Computed values

[DFT-r2SCAN] WOs4 (Cmcm): energy of formation = 0.00 eV per atom
[DFT-r2SCAN] TaV2AsO8 (Imm2): volume = 10.3 Å³ per atom
[DFT-r2SCAN] MgP4 (P41212): density = 2.50 g/cm³, energy above competing phases = -109 meV/atom, cohesive energy = 3.45 eV/atom [experiment: MgP4 (CdP4 type, P21/c): density 2.56 g/cm³ (powder, directly measured density)]
[DFT-PBE] TiTaNi (Fddd): density = 10.38 g/cm³, energy above competing phases = 14 meV/atom, cohesive energy = 6.32 eV/atom, states at Fermi level = 1.14 per eV per atom
[DFT-r2SCAN] Ta2CN (R3m): density = 14.63 g/cm³, energy above competing phases = 129 meV/atom, cohesive energy = 7.97 eV/atom, states at Fermi level = 0.40 per eV per atom
[r2SCAN+rVV10] FeTiTe (F-43m): volume = 16.5 Å³ per atom
[G₀W₀@r2SCAN] Rb2InGaF6 (Fm-3m): least direct gap by G0W0 from r2SCAN = 6.57 eV, excess of the least direct gap over the band gap by G0W0 from r2SCAN = 0.37 eV
[r2SCAN+rVV10] Na2Be4CP2 (I4/mmm): theoretical band gap = 0.69 eV
[DFT-r2SCAN] LiMn2FeC (P4/mmm): energy of formation = 0.07 eV per atom
[r2SCAN+U] ZnNiO2 (R-3m): theoretical band gap = 2.28 eV
[DFT-r2SCAN] HoNiSb2 (P4/nmm) (remark: the crystal is unstable): energy given off on taking up O2 = 10.28 eV per molecule
[PBEsol+DMFT at 600 K with a fixed double counting, paramagnetic] Ti2Bi (I4/mmm), double counting: fixed, kelvin: 600: paramagnet's gap by DMFT = 0.0 eV, mass enhancement by DMFT = 1.6, electronic heat capacity coefficient γ by DMFT, per formula unit = 15.9 mJ/(mol K²), paramagnet's largest lasting local moment along one axis by DMFT = 0.6 μB, largest instantaneous local moment along one axis by DMFT = 1.79 μB